DFT results

We ran DFT-HSE06 on an In dangling bond (backed by two As and one O) near the interface of Al2O3 on In-terminated InAs(001) (0.5 Å into the InAs from interface 2, the lower cation-terminated (001) face of InAs against Al2O3) (remark: one site in one model; shallow levels aren't counted; a nearby site is lower; a lower state of another sort isn't counted) and found that its stable charge across the gap of InAs is 1 e.